SevenNet-0+D3(BJ) (machine-learned potential) run on ordered ScAl0.5In0.5O3 (space group P21/c, monoclinic) (remark: doubtful: the cell and its end members may not have kept one structure) finished: mixing enthalpy with respect to Pnma ScAlO3 and Pnma ScInO3 = 20.18 meV per atom